{"compound": "the reaction (CH3)2NNH2* → CH3N(CH2)NH2* + H* on Ru(0001) precovered with 1.3 dmbd per nm²", "system": "1.59 nm² cell, dmbd: 2,3-dimethylbutadiene", "method": "harmonic transition-state theory on rev-vdW-DF2", "remark": "this method missed its lab check on clean surfaces' barriers; may be too fast, as any rise to the separated fragments isn't counted", "log10 of the rate constant of the forward reaction in s⁻¹ at 200 °C": 7.5, "log10 of the rate constant of the forward reaction in s⁻¹ at 300 °C": 8.4, "log10 of the rate constant of the forward reaction in s⁻¹ at 400 °C": 9.0}
{"compound": "the reaction Ni(acac)* → Ni* + acac* on Ni/Si-terminated NiSi(010) (axes b < a < c)", "system": "acac: acetylacetonate", "method": "harmonic transition-state theory on RPBE//rev-vdW-DF2", "remark": "the surface itself rearranges; no saddle was found on the path", "log10 of the rate constant of the forward reaction in s⁻¹ at 200 °C": 8.0, "log10 of the rate constant of the forward reaction in s⁻¹ at 300 °C": 9.2, "log10 of the rate constant of the forward reaction in s⁻¹ at 400 °C": 10.0, "300 °C reverse rate constant per site at unit coverages, log10(k/s⁻¹)": -2.3}
{"compound": "HCOOH* dissociation to HCOO* + H* on PF3/Ir(111) with 2.9 PF3 species/nm²", "system": "1.03 nm² surface supercell", "method": "harmonic transition-state theory on RPBE//rev-vdW-DF2", "log10 of the rate constant of the forward reaction in s⁻¹ at 200 °C": 9.2, "log10 of the rate constant of the forward reaction in s⁻¹ at 300 °C": 9.8, "log10 of the rate constant of the forward reaction in s⁻¹ at 400 °C": 10.3, "300 °C reverse rate constant per site at unit coverages, log10(k/s⁻¹)": 7.0}
{"compound": "H2O2* dissociation to 2 OH* on the Mo(110) surface covered with 12.5 CO per nm²", "system": "1.12 nm² surface supercell", "method": "harmonic transition-state theory on rev-vdW-DF2", "remark": "this method missed its lab check on clean surfaces' barriers; no saddle was found on the path", "log10 of the rate constant of the forward reaction in s⁻¹ at 200 °C": 12.9, "log10 of the rate constant of the forward reaction in s⁻¹ at 300 °C": 13.0, "log10 of the rate constant of the forward reaction in s⁻¹ at 400 °C": 13.1, "300 °C reverse rate constant per site at unit coverages, log10(k/s⁻¹)": -29.0}
{"compound": "dissociation of adsorbed SiF4 into SiF3* and F* on Si-terminated Mo5Si3(110)", "method": "harmonic transition-state theory on optB88-vdW//rev-vdW-DF2", "remark": "the same calculation in rev-vdW-DF2 missed its lab check on barriers", "log10 of the rate constant of the forward reaction in s⁻¹ at 200 °C": 2.9, "log10 of the rate constant of the forward reaction in s⁻¹ at 300 °C": 4.4, "log10 of the rate constant of the forward reaction in s⁻¹ at 400 °C": 5.5, "300 °C reverse rate constant per site at unit coverages, log10(k/s⁻¹)": 1.3, "log10 of the fraction of gas-phase collisions with the surface that lead to reaction at 300 °C": -8.0}
{"compound": "reaction Al(N(CH3)2)3* + ZrCp2Cl2* → Al(N(CH3)2)3Cl* + ZrCp2Cl* on Al-terminated D023-ZrAl3(110)", "method": "harmonic transition-state theory on RPBE//rev-vdW-DF2", "lg(kf/s⁻¹) at 200 °C, site-normalised, unit coverages": -6.5, "lg(kf/s⁻¹) at 300 °C, site-normalised, unit coverages": -3.2, "lg(kf/s⁻¹) at 400 °C, site-normalised, unit coverages": -0.9, "300 °C reverse rate constant per site at unit coverages, log10(k/s⁻¹)": 1.2}
{"compound": "splitting of SiHOC(CH3)(CHC(CH3)(O))* on Rh(100) into co-product adsorbates acetylacetonate (acac*) and SiH*", "system": "acac: acetylacetonate", "method": "harmonic transition-state theory on r2SCAN+rVV10//rev-vdW-DF2", "remark": "the same calculation in rev-vdW-DF2 missed its lab check on barriers; the barrier may be too low, as DFT didn't follow the whole path", "log10 of the rate constant of the forward reaction in s⁻¹ at 200 °C": 7.8, "log10 of the rate constant of the forward reaction in s⁻¹ at 300 °C": 8.7, "log10 of the rate constant of the forward reaction in s⁻¹ at 400 °C": 9.3, "300 °C reverse rate constant per site at unit coverages, log10(k/s⁻¹)": 5.3}
{"compound": "the reaction Al(CH3CH(CH2)CH3)2(Me-amd)* → Al(CH3CH(CH2)CH3)2* + Me-amd* on Al/Ru-terminated RuAl(110)", "system": "Me-amd: N,N'-dimethylacetamidinate", "method": "harmonic transition-state theory on RPBE//rev-vdW-DF2", "remark": "the reactant is unbound in this method, so this means little", "log10 of the rate constant of the forward reaction in s⁻¹ at 200 °C": 11.8, "log10 of the rate constant of the forward reaction in s⁻¹ at 300 °C": 12.2, "log10 of the rate constant of the forward reaction in s⁻¹ at 400 °C": 12.5}
{"compound": "CH2C(C)CH2* → CH2C(C)CH* + H* on η2-CuAl(001) (Al/Cu-terminated, axis convention b < c < a)", "method": "harmonic transition-state theory on rev-vdW-DF2", "remark": "this method missed its lab check on barriers", "log10 of the rate constant of the forward reaction in s⁻¹ at 200 °C": -5.4, "log10 of the rate constant of the forward reaction in s⁻¹ at 300 °C": -2.1, "log10 of the rate constant of the forward reaction in s⁻¹ at 400 °C": 0.2, "300 °C reverse rate constant per site at unit coverages, log10(k/s⁻¹)": 6.9}
{"compound": "reaction Ni(tmeda)Cl2* → Ni(tmeda)Cl* + Cl* on Al/Ni-terminated NiAl(110) precovered with 21.9 Ni per nm²", "system": "1.64 nm² cell, tmeda: tetramethylethylenediamine", "method": "harmonic transition-state theory on r2SCAN+rVV10//rev-vdW-DF2", "remark": "the same calculation in rev-vdW-DF2 missed its lab check on clean surfaces' barriers; may include the slab's own magnetism; the program warned about an electronic state; an adsorbed state may be short-lived; may be too fast, as any rise to the separated fragments isn't counted; may be bound too weakly, as this method favours another spin; further bonds break past the saddle", "log10 of the rate constant of the forward reaction in s⁻¹ at 200 °C": 12.4, "log10 of the rate constant of the forward reaction in s⁻¹ at 300 °C": 12.4, "log10 of the rate constant of the forward reaction in s⁻¹ at 400 °C": 12.5}
{"compound": "reaction Pt(CH3)2(Cp)* → Pt(CH3)(Cp)* + CH3* on Pt(111)", "method": "harmonic transition-state theory on rev-vdW-DF2", "remark": "this method missed its lab check on barriers; an adsorbate's ring lies on the surface, and has nearly left its metal", "log10 of the rate constant of the forward reaction in s⁻¹ at 200 °C": 6.6, "log10 of the rate constant of the forward reaction in s⁻¹ at 300 °C": 7.6, "log10 of the rate constant of the forward reaction in s⁻¹ at 400 °C": 8.4, "300 °C reverse rate constant per site at unit coverages, log10(k/s⁻¹)": 4.4}
{"compound": "dissociation of adsorbed CH2CHCH2 into adsorbed CH2CCH2 and H on the Ni-covered, Si-terminated NiSi2(111) surface (15.6 Ni nm⁻²)", "system": "1.15 nm² surface supercell", "method": "harmonic transition-state theory on r2SCAN+rVV10//rev-vdW-DF2", "remark": "the same calculation in rev-vdW-DF2 missed its lab check on clean surfaces' barriers", "log10 of the rate constant of the forward reaction in s⁻¹ at 200 °C": 3.8, "log10 of the rate constant of the forward reaction in s⁻¹ at 300 °C": 5.4, "log10 of the rate constant of the forward reaction in s⁻¹ at 400 °C": 6.5, "300 °C reverse rate constant per site at unit coverages, log10(k/s⁻¹)": 11.9}
{"compound": "dissociation step C2H4(ad) → 2 CH2(ad) on the HfSi(210) slab terminated by Si atoms (lattice constants b < c < a)", "method": "harmonic transition-state theory on rev-vdW-DF2", "remark": "this method missed its lab check on barriers", "log10 of the rate constant of the forward reaction in s⁻¹ at 200 °C": -0.1, "log10 of the rate constant of the forward reaction in s⁻¹ at 300 °C": 2.0, "log10 of the rate constant of the forward reaction in s⁻¹ at 400 °C": 3.4, "300 °C reverse rate constant per site at unit coverages, log10(k/s⁻¹)": -1.5, "log10 of the fraction of gas-phase collisions with the surface that lead to reaction at 300 °C": -6.6}
{"compound": "the reaction AlH3(N(CH3)3)* → AlH3* + N(CH3)3* on Al/Rh-terminated RhAl(110) precovered with 3.0 CH2CHCH2 per nm²", "system": "1.01 nm² cell", "method": "harmonic transition-state theory on r2SCAN+rVV10//rev-vdW-DF2", "remark": "the same calculation in rev-vdW-DF2 missed its lab check on clean surfaces' barriers; only an estimate, as no saddle converged; may be too fast, as any rise to the separated fragments isn't counted", "log10 of the rate constant of the forward reaction in s⁻¹ at 200 °C": 5.5, "log10 of the rate constant of the forward reaction in s⁻¹ at 300 °C": 7.0, "log10 of the rate constant of the forward reaction in s⁻¹ at 400 °C": 8.0, "log10(sr) at 300 °C, with sr the reactive sticking coefficient without blocking by the layer": 0.0}
{"compound": "the reaction AlH3Cl* + Cu* → AlH2Cl* + CuH* on Al/Cu-terminated θ-CuAl2(101)", "method": "harmonic transition-state theory on optB88-vdW//rev-vdW-DF2", "remark": "the same calculation in rev-vdW-DF2 missed its lab check on barriers; the saddle is only one stage's, and another may be higher; DFT didn't follow the whole path", "lg(kf/s⁻¹) at 200 °C, site-normalised, unit coverages": 10.4, "lg(kf/s⁻¹) at 300 °C, site-normalised, unit coverages": 10.8, "lg(kf/s⁻¹) at 400 °C, site-normalised, unit coverages": 11.1, "300 °C reverse rate constant per site at unit coverages, log10(k/s⁻¹)": 9.0}
{"compound": "reaction SiH2I2* → SiH2I* + I* on Si-terminated PtSi(011) (axes b < a < c) precovered with 5.1 F per nm²", "system": "1.58 nm² surface supercell", "method": "harmonic transition-state theory on RPBE//rev-vdW-DF2", "remark": "it may split as it lands; the barrier may be too high, as the path starts above the reactants' lowest state; the surface itself rearranges; the layer rearranges into a higher form than its reference, and a lower one may exist; the reactant is unbound in this method, so this means little", "log10 of the rate constant of the forward reaction in s⁻¹ at 200 °C": -1.1, "log10 of the rate constant of the forward reaction in s⁻¹ at 300 °C": 1.4, "log10 of the rate constant of the forward reaction in s⁻¹ at 400 °C": 3.1}
{"compound": "the reaction Si2H6* → 2 SiH3* on Co/Si-terminated CoSi(100) precovered with 1.3 iPr-amd per nm²", "system": "1.56 nm² cell, iPr-amd: N,N'-diisopropylacetamidinate", "method": "harmonic transition-state theory on rev-vdW-DF2", "remark": "this method missed its lab check on clean surfaces' barriers; it may split as it lands; the barrier may be too high, as the path starts above the reactants' lowest state", "log10 of the rate constant of the forward reaction in s⁻¹ at 200 °C": 0.3, "log10 of the rate constant of the forward reaction in s⁻¹ at 300 °C": 2.5, "log10 of the rate constant of the forward reaction in s⁻¹ at 400 °C": 4.1}
{"compound": "the reaction Ti(N(CH3)2)2Cl2* → Ti(N(CH3)2)Cl2* + N(CH3)2* on Si-terminated C54-TiSi2(111) precovered with 7.3 CH3 per nm²", "system": "1.36 nm² cell", "method": "harmonic transition-state theory on RPBE//rev-vdW-DF2", "remark": "the surface itself rearranges; the layer rearranges into a lower form than its reference; an adsorbed state may be short-lived; the layer has a lower arrangement that the search missed; counts from the reactant's rearranged layer; the top may be too high, as its layer is in a higher form than the reactant's; may include a further rebuilding of the surface; a lower path, on which other bonds change too, may exist; may be too fast, as any rise to the separated fragments isn't counted; the reactant is unbound in this method, so this means little", "log10 of the rate constant of the forward reaction in s⁻¹ at 200 °C": -52.6, "log10 of the rate constant of the forward reaction in s⁻¹ at 300 °C": -41.8, "log10 of the rate constant of the forward reaction in s⁻¹ at 400 °C": -34.2}
{"compound": "reaction Zr(cyclo[C(CH2)CHCHCHCH])* → Zr* + cyclo[C(CH2)CHCHCHCH]* on Si-terminated ZrSi2(021) (axes c < a < b)", "method": "harmonic transition-state theory on r2SCAN+rVV10//rev-vdW-DF2", "remark": "the same calculation in rev-vdW-DF2 missed its lab check on barriers; a much lower path may exist", "log10 of the rate constant of the forward reaction in s⁻¹ at 200 °C": -13.7, "log10 of the rate constant of the forward reaction in s⁻¹ at 300 °C": -9.0, "log10 of the rate constant of the forward reaction in s⁻¹ at 400 °C": -5.7, "300 °C reverse rate constant per site at unit coverages, log10(k/s⁻¹)": 4.0}
{"compound": "the reaction Hf(NH3)F4* → Hf(NH2)F4* + H* on Hf/N-terminated HfN(100)", "method": "harmonic transition-state theory on RPBE//rev-vdW-DF2", "log10 of the rate constant of the forward reaction in s⁻¹ at 200 °C": 0.6, "log10 of the rate constant of the forward reaction in s⁻¹ at 300 °C": 2.5, "log10 of the rate constant of the forward reaction in s⁻¹ at 400 °C": 3.9, "300 °C reverse rate constant per site at unit coverages, log10(k/s⁻¹)": -9.9}
{"compound": "Al(CH3CH(CH2)CH3)3Cl* → Al(CH3CH(CH2)CH3)3* + Cl* on the Al-terminated Ni2Al3(10-11) surface", "method": "harmonic transition-state theory on optB88-vdW//rev-vdW-DF2", "remark": "the same calculation in rev-vdW-DF2 missed its lab check on barriers; no saddle was found on the path", "log10 of the rate constant of the forward reaction in s⁻¹ at 200 °C": 9.8, "log10 of the rate constant of the forward reaction in s⁻¹ at 300 °C": 10.7, "log10 of the rate constant of the forward reaction in s⁻¹ at 400 °C": 11.3, "300 °C reverse rate constant per site at unit coverages, log10(k/s⁻¹)": 9.5}
{"compound": "dissociation of adsorbed MoO2Br2 into adsorbed MoOBr2 and O on the I-covered, Si-terminated Mo3Si(110) surface (5.9 I nm⁻²)", "system": "1.35 nm² surface supercell", "method": "harmonic transition-state theory on r2SCAN+rVV10//rev-vdW-DF2", "remark": "the same calculation in rev-vdW-DF2 missed its lab check on clean surfaces' barriers; the layer rearranges into a higher form than its reference, and a lower one may exist; may be too fast, as any rise to the separated fragments isn't counted", "log10 of the rate constant of the forward reaction in s⁻¹ at 200 °C": 8.6, "log10 of the rate constant of the forward reaction in s⁻¹ at 300 °C": 9.4, "log10 of the rate constant of the forward reaction in s⁻¹ at 400 °C": 9.9, "log10(sr) at 300 °C, with sr the reactive sticking coefficient without blocking by the layer": -2.3}
{"compound": "SiH2N(CH3)2–H bond-breaking step SiH3N(CH3)2* → SiH2N(CH3)2* + H* on Si-terminated t-WSi2(112) with 9.6 CO nm⁻² preadsorbed", "system": "1.24 nm² surface supercell", "method": "harmonic transition-state theory on rev-vdW-DF2", "remark": "this method missed its lab check on clean surfaces' barriers; the surface itself rearranges; the layer rearranges into a lower form than its reference; an adsorbed state may be short-lived; the layer has a lower arrangement that the search missed; the barrier may be far too high, as the path may not begin at the reactant's lowest pose; the saddle has no imaginary mode on a rigid slab; counts from the reactant's rearranged layer; the search may have missed a lower arrangement of the layer; may include a further rebuilding of the surface; the layer is metastable; may be too fast, as any rise to the separated fragments isn't counted", "log10 of the rate constant of the forward reaction in s⁻¹ at 200 °C": 5.9, "log10 of the rate constant of the forward reaction in s⁻¹ at 300 °C": 7.1, "log10 of the rate constant of the forward reaction in s⁻¹ at 400 °C": 7.9}